With r²SCAN+rVV10, we obtain for Y6CuBi2 in P-62m a plasma frequency of 2.18 eV, a rms Fermi velocity of 2.87 ×10⁵ m/s, a resistivity times mean free path of 32.2 ×10⁻¹⁶ Ω m², a lowest plasma frequency of 1.53 eV, a highest plasma frequency of 3.09 eV and a resistivity times mean free path along best axis of 16.2 ×10⁻¹⁶ Ω m².
With r2SCAN, we obtain for LaRhPF in P4/nmm a plasma frequency of 1.74 eV, a rms Fermi velocity of 3.11 ×10⁵ m/s, a resistivity times mean free path of 55.6 ×10⁻¹⁶ Ω m², a lowest plasma frequency of 0.90 eV, a highest plasma frequency of 2.03 eV and a resistivity times mean free path along best axis of 41.1 ×10⁻¹⁶ Ω m².
With r2SCAN, we obtain for MgTaRuRh in F-43m a plasma frequency of 1.72 eV, a rms Fermi velocity of 4.69 ×10⁵ m/s and a resistivity times mean free path of 80.1 ×10⁻¹⁶ Ω m².
With r2SCAN, we obtain for BaPd12Si6 in R-3m a plasma frequency of 3.11 eV, a rms Fermi velocity of 3.61 ×10⁵ m/s, a resistivity times mean free path of 19.8 ×10⁻¹⁶ Ω m², a lowest plasma frequency of 2.95 eV, a highest plasma frequency of 3.40 eV and a resistivity times mean free path along best axis of 17.4 ×10⁻¹⁶ Ω m².
With r2SCAN, we obtain for Ag2Ga3 in Fdd2 a plasma frequency of 6.03 eV, a rms Fermi velocity of 9.34 ×10⁵ m/s, a resistivity times mean free path of 13.3 ×10⁻¹⁶ Ω m², a lowest plasma frequency of 5.87 eV, a highest plasma frequency of 6.29 eV and a resistivity times mean free path along best axis of 12.5 ×10⁻¹⁶ Ω m².
With r2SCAN, we obtain for Au5Zn5Al2 in R-3m a plasma frequency of 6.93 eV, a rms Fermi velocity of 11.7 ×10⁵ m/s, a resistivity times mean free path of 12.5 ×10⁻¹⁶ Ω m², a lowest plasma frequency of 5.43 eV, a highest plasma frequency of 7.57 eV and a resistivity times mean free path along best axis of 10.7 ×10⁻¹⁶ Ω m².
Calculations on Sc2CoZnC in P4/mmm with r2SCAN yield a plasma frequency of 3.24 eV, a rms Fermi velocity of 3.61 ×10⁵ m/s, a resistivity times mean free path of 17.7 ×10⁻¹⁶ Ω m², a lowest plasma frequency of 3.01 eV, a highest plasma frequency of 3.35 eV and a resistivity times mean free path along best axis of 16.7 ×10⁻¹⁶ Ω m².
With r2SCAN, we obtain for Sr2ScPt4Si3 in P-4m2 a plasma frequency of 3.68 eV, a rms Fermi velocity of 5.04 ×10⁵ m/s, a resistivity times mean free path of 18.9 ×10⁻¹⁶ Ω m², a lowest plasma frequency of 2.39 eV, a highest plasma frequency of 4.18 eV and a resistivity times mean free path along best axis of 14.8 ×10⁻¹⁶ Ω m².
With r2SCAN, we obtain for PdPtAg2 in R3m a plasma frequency of 6.58 eV, a rms Fermi velocity of 7.68 ×10⁵ m/s, a resistivity times mean free path of 9.31 ×10⁻¹⁶ Ω m², a lowest plasma frequency of 5.28 eV, a highest plasma frequency of 7.14 eV and a resistivity times mean free path along best axis of 7.68 ×10⁻¹⁶ Ω m².
With r2SCAN, we obtain for Hf6IrSn2 in P-62m a plasma frequency of 4.13 eV, a rms Fermi velocity of 4.70 ×10⁵ m/s, a resistivity times mean free path of 14.0 ×10⁻¹⁶ Ω m², a lowest plasma frequency of 1.93 eV, a highest plasma frequency of 6.60 eV and a resistivity times mean free path along best axis of 5.63 ×10⁻¹⁶ Ω m².
Calculations on Ca8Cr3N8 in C2/m with r2SCAN yield a plasma frequency of 0.97 eV, a rms Fermi velocity of 1.45 ×10⁵ m/s, a resistivity times mean free path of 85.3 ×10⁻¹⁶ Ω m², a lowest plasma frequency of 0.81 eV, a highest plasma frequency of 1.20 eV and a resistivity times mean free path along best axis of 55.3 ×10⁻¹⁶ Ω m².
With r2SCAN, we obtain for CuSeS in Pmn2_1 a plasma frequency of 4.79 eV, a rms Fermi velocity of 5.94 ×10⁵ m/s, a resistivity times mean free path of 13.1 ×10⁻¹⁶ Ω m², a lowest plasma frequency of 3.99 eV, a highest plasma frequency of 5.49 eV and a resistivity times mean free path along best axis of 10.3 ×10⁻¹⁶ Ω m².
Calculations on LaRhPd in Imma with r2SCAN yield a plasma frequency of 3.41 eV, a rms Fermi velocity of 3.90 ×10⁵ m/s, a resistivity times mean free path of 17.0 ×10⁻¹⁶ Ω m², a lowest plasma frequency of 3.28 eV, a highest plasma frequency of 3.64 eV and a resistivity times mean free path along best axis of 15.1 ×10⁻¹⁶ Ω m².
With r2SCAN, we obtain for Ni3Si2 in Cmcm a plasma frequency of 2.23 eV, a rms Fermi velocity of 2.68 ×10⁵ m/s, a resistivity times mean free path of 29.6 ×10⁻¹⁶ Ω m², a lowest plasma frequency of 1.72 eV, a highest plasma frequency of 2.45 eV and a resistivity times mean free path along best axis of 24.8 ×10⁻¹⁶ Ω m².
With r2SCAN, we obtain for Sc2Ni2Pt in P4/mbm a plasma frequency of 3.92 eV, a rms Fermi velocity of 3.91 ×10⁵ m/s, a resistivity times mean free path of 13.3 ×10⁻¹⁶ Ω m², a lowest plasma frequency of 3.86 eV, a highest plasma frequency of 4.05 eV and a resistivity times mean free path along best axis of 13.0 ×10⁻¹⁶ Ω m².
With r2SCAN, we obtain for Nb2VW in P4/mmm a plasma frequency of 4.39 eV, a rms Fermi velocity of 4.07 ×10⁵ m/s, a resistivity times mean free path of 12.4 ×10⁻¹⁶ Ω m², a lowest plasma frequency of 4.32 eV, a highest plasma frequency of 4.53 eV and a resistivity times mean free path along best axis of 12.2 ×10⁻¹⁶ Ω m².